First-principles data

[LAK on r2SCAN geometries] amorphous InGaZnO4, In atom (bonded to 5 O; to 6 O without the defect; 2.43 Å from the defect) at an O vacancy (charge +2; the missing O was bonded to 2 In, 1 Ga and 1 Zn; nearest metals Ga at 2.1 Å, In at 2.4 Å, Zn at 2.6 Å, In at 2.8 Å and Zn at 3.2 Å) (remark: such values missed their lab check, which had only other elements; a learned potential made the glass; includes a lasting rearrangement of the glass): C_Q (e²qQ/h) of ¹¹⁵In = 234 MHz